Simulation summary

| Crystal | Symmetry | Functional | Result |
|---|---|---|---|
| antiperovskite Ca3SnO | Pm-3m, No. 221 | DFT (PBEsol) | density 3.89 g/cm3; decomposition energy (negative if stable) -68 meV atom⁻¹; electronic DOS g(E_F) 0.01 per eV per atom |
| MgB12C2 | Imma | rev-vdW-DF2 | density 2.71 g/cm3; decomposition energy (negative if stable) -41 meV atom⁻¹ |
| B7 C2 Na1 | P4/mmm, No. 123 | r2SCAN+rVV10 | density 2.09 g/cm3; decomposition energy (negative if stable) 144 meV atom⁻¹; atomisation energy per atom 6.10 eV/atom |
| F1 N8 Ta5 | C2/m, No. 12 | r2SCAN meta-GGA | density 9.30 g/cm3; decomposition energy (negative if stable) 15 meV atom⁻¹; atomisation energy per atom 7.09 eV/atom |